MoRu$_2$, (0001)-oriented film, around 13 angstroms thick, outermost ruthenium swapped out for iron / GGA-PBEsol / electron work function 4.50 eV
La2Sc2Ge2N in I4/mmm, (100) surface, 10.9 Å film / r2SCAN+SOC / electron work function 3.08 eV
V$_7$Ru$_5$ in Cmmm, (010)-oriented surface, t$_{film}$ = 12.6 Å / HISS / electron work function 4.88 eV
CoPt$_3$Ni$_2$ in Cmmm, (010)-oriented surface, t$_{film}$ = 5.7 Å / WC / electron work function 5.27 eV
SrZn2Al2, (100) film, about 8 Å thick (on the ordered crystal's own axes), with Ga for the outermost Al / GGA-PBEsol / electron work function 3.62 eV
Pt$_6$AuCu$_5$ in Immm, (010)-oriented surface, t$_{film}$ = 10.9 Å / r2SCAN+SOC / electron work function 5.32 eV
Nb$_2$NiGe$_2$ in C2/m, (100)-oriented surface, t$_{film}$ = 8.6 Å / HSE / electron work function 4.28 eV
ReMo2Se6 in No. 8, atomically thin sheet, 2L / r2SCAN+D3(BJ) / electron work function 4.12 eV
Co2PtNi3 in Amm2, (010) surface, 6.4 Å film / optPBE-vdW / electron work function 4.85 eV
TiRuRhZn, (110)-oriented film, around 8 angstroms thick, outermost rhodium swapped out for iridium / r²SCAN / electron work function 4.72 eV
Ta$_4$Nb$_3$ in R-3m, (0001)-oriented surface, t$_{film}$ = 19.8 Å / LDA / electron work function 4.24 eV
RuIr in Pmma, (001) surface, 14.1 Å film / r²SCAN / electron work function 5.35 eV